Compound & Symmetry & Case & Theory & Remark & Result \\
\hline
amorphous InGaZnO_x (In/Ga/Zn molar ratio 2/1/1) & - & In atom (neighbours O at 2.11, 2.11, 2.11, 2.16 and 2.17 Å; nearest metal In at 3.06 Å; 4.85 Å from the defect) at an O vacancy with one H 2.0 Å away (charge 0; as H on metal; the missing O was bonded to 2 In and 2 Zn; the metals nearest to the vacant site are In at 2.1 Å, In at 2.2 Å, Zn at 2.2 Å, Zn at 2.4 Å and Zn at 3.4 Å) & LAK on r2SCAN geometries & a learned potential made the glass; it may ionize in a larger cell; this form is never the stable one in HSE06 & integrated s spin density within the atom's PAW sphere 0.003 electrons; p spin population ρ$_p$ inside the atom's PAW sphere 0.001 electrons; spin-up minus spin-down d occupation in the atom's PAW sphere 0.000 electrons \\
bare TiN(100) & - & ordered monolayer of the alkyne C20H38 (R-C≡CH → RCC* + ½ H2, R = octadecyl), 3.74 molecules per nm², 1 per cell & rev-vdW-DF2 & - & number of gauche dihedrals in the tail chains 0 per cell; mean molecule–substrate bond count 1 per molecule; C(molecule)–Ti(surface) bond length 2.08 Å \\
gas-phase dissociative ionization e⁻ + InMe2(iPr-amd) → InMe(iPr-amd)⁺ + CH3 + 2 e⁻ & - & iPr-amd: N,N'-diisopropylacetamidinato & ωB97M-V//ωB97X-D3(BJ) & not checked against measurements & 0 K thermochemical threshold energy 8.10 eV \\
GaSb & F-43m & in uniaxial strain normal to (100), lateral lattice held & r2SCAN & - & volumetric strain at a tensile strain of 36% 36.0 %; volumetric strain at a tensile strain of 39% 39.0 %; volumetric strain at a tensile strain of 42% 42.0 % \\
MgO & Fm-3m & interstitial Cu, charge +2, 1 unpaired electron & HSE06 (partly with r2SCAN force constants) + T-matrix & not checked against measurements; the defect's scattering is probably a little low; a charged defect's resonance can depend on the cell's size; leaves out scattering by the defect's spin or reorientation; rough, as an atom is too loosely held to be harmonic & frequency of the lowest phonon-scattering resonance, sharp or broad, determined from scattering phase shifts 1.5 THz \\
gas-phase oxidative addition of CH$_3$CH$_2$I to Ni(PF$_3$)$_3$ to form Ni(C$_2$H$_5$)I(PF$_3$)$_3$ & - & - & ωB97M-V//ωB97X-D3(BJ) & this method missed its lab check on activation energies; backside and radical paths weren't searched & 298 K activation enthalpy for the singlet channel measured from the separated-reactant asymptote 60.2 kJ/mol \\
zinc-blende ZnS & - & vacancy–hydrogen complex (V$_{\mathrm{S}}$–H$_{\mathrm{i}}$), charge -1, C2v symmetry, local vibrational mode: the 3rd highest of 3, a bend or wag of H across its bonds to Zn and Zn & HSE06 at r2SCAN's lattice & the cell may be too small & harmonic wavenumber for a supercell of 64 lattice sites with single-k-point sampling 572 cm⁻¹ \\
a-Al$_2$O$_3$ with OH coverage of 7.2 nm⁻² & - & N atom (bonded to 2 C and Ta; one of 3 alike) of intact adsorbed Ta(NtBu)(NEt2)3, coverage 0.45 per nm² & r2SCAN on r2SCAN+rVV10 geometries & one small patch, and a learned potential made the glass; the surface is metastable, as it has a lower form; at best metastable, as a reacted form is lower & atoms-in-molecules (AIM) charge on N in the ground state -1.26 e; Bader charge of N with the core hole (hole charge included) -1.19 e; adsorbate's uptake of Bader electrons in response to core ionisation (overstates the charge transfer) 0.10; spread of initial-state N 1s binding-energy shifts over like sites (maximum minus minimum) 0.28 eV \\
amorphous InGaZnO_x (In/Ga/Zn molar ratio 1/3/6) & - & Ga atom (bonded to 4 O; 3.36 Å from the defect) at an O vacancy holding one H (charge -1; as H on metal; the missing O was bonded to 1 Ga and 3 Zn; nearest metals Zn at 1.7 Å, Ga at 1.8 Å, Zn at 2.1 Å, Zn at 2.1 Å and Ga at 3.4 Å) & LAK on r2SCAN geometries & such values missed their lab check; a learned potential made the glass; it may ionize in a larger cell; metals trap two of the electrons, and in HSE06 such forms are almost never as stable as charge +1 & ⁷¹Ga quadrupole coupling C_Q (eQV_zz/h) 6.1 MHz \\
AlMo$_3$ & Pm$\bar{3}$n, #223 & substitutional potassium impurity at the aluminum site, rich limits set by the pure elements or spontaneous vacancies, ignoring other compounds & RPBE on r2SCAN geometries & not checked against measurements & solution energy of K under Mo-rich conditions, relative to bulk K 7.62 eV; solution energy of K under Al-rich conditions, relative to bulk K 8.54 eV \\
a-SiO$_2$ surface at a coverage of 4.1 OH/nm² & - & band of the antisymmetric deformation of CH3 bonded to O (6 modes per cell) at the reacting site after the step O-H* + Si(nPr)(OMe)3 → O-Si(OMe)3* + C3H8, 1.5 nm² cell & PBEsol & such values missed their lab check in r2SCAN+rVV10; one small patch, and a learned potential made the glass; the product may have lower forms & intensity-weighted centroid of the harmonic frequencies 1427 cm⁻¹ \\
aqueous cleavage of the Si-O bond of Si(OSiH3)2(O⁻)-OSiH3 (a cluster model of SiO2 in an alkali) by HF with H3O⁺ & - & 3 further explicit waters, etchant at 1 mol/L, its parts already together, associative path & ωB97M-V/SMD//B3LYP-D4 & this method missed its lab check; the change with temperature is unreliable & Gibbs energy of activation at 80 °C taken as the largest increase from the reactants or any preceding minimum 39.0 kJ/mol; base-10 logarithm of the per-bond Eyring rate in s⁻¹ at 80 °C and a pre-associated etchant concentration of 1 mol L⁻¹ 7.1 \\
bare (111)-oriented palladium surface & - & ordered monolayer of the phosphonic acid C10H6F17O3P (R-PO(OH)2 → RPO3H* + ½ H2, R = 1H,1H,2H,2H-perfluorodecyl), 3.81 molecules per nm², 1 per cell & r2SCAN+rVV10 on rev-vdW-DF2 geometries & this kind of calculation missed its lab check; r2SCAN+rVV10's magnetism here may be an artefact; such changes were mostly too negative & change in work function after coating (Δφ) 0.85 eV \\
a shorted capacitor of polar (Pca21) Hf0.5Zr0.5O2 (111) between Ru(0001) electrodes & - & 6 cation planes thick, ordered alloy, hcp Ru strained to fit the film, abrupt single-domain model, polarization counted from cubic fluorite, with V in place of all the outermost cations and 1/2 O added for each outermost cation at its top interface & PBEsol on r2SCAN+rVV10 geometries & not checked against measurements; sensitive to spin; such voltages were far off in lab checks, mostly with the wrong sign & built-in potential at zero displacement field (top minus bottom electron barrier) 0.29 V \\
homogeneous gas reaction in which Al(C$_2$H$_5$)$_3$ and SiCl(CH$_3$)$_3$ swap ligands to yield Al(C$_2$H$_5$)$_2$Cl and Si(CH$_2$CH$_3$)(CH$_3$)$_3$ & - & - & r2SCAN-D4//ωB97X-D3(BJ) & not checked against measurements & ΔH$_{rxn}$ at 298 K -68.0 kJ/mol \\
the reaction SiHCl3* → SiHCl2* + Cl* on Co/Si-terminated CoSi(100) precovered with 1.9 (Cp) per nm² & - & 1.56 nm² cell & rev-vdW-DF2 & this method missed its lab check on clean surfaces' barriers; DFT didn't follow the whole path; it binds differently on the clean surface; the clean surface's cell may differ in width & change in transition-state energy from the clean surface, with both energies relative to the gas 0.66 eV \\